DFT results

cubic PtS2 (001) [No. 227], thickness t = 12.5 Å by r²SCAN => E_vac − E_CBM 5.47 eV